Calculated properties

compound; case; method; remark; TS imaginary frequency (lower bound) [cm⁻¹]
α-cristobalite SiO2(101) with 4.9 single silanols per nm²; "reaction Ga-O-H* + SiCl4 → Ga-O-SiCl3* + HCl (next cycle's ligand exchange; following O-H* + GaMe3 → O-GaMe2* + CH4 and then O-GaMe2* + H2O → O-GaMe(OH)* + CH4 and then O-GaMe(OH)* + H2O → O-Ga(OH)2* + CH4; the grafted Ga is bonded to one O and one OH of the surface), 1.63 nm² cell"; r2SCAN+rVV10; "the saddle covers only part of the step; the starting surface has a lower form; so low a frequency is only rough"; 57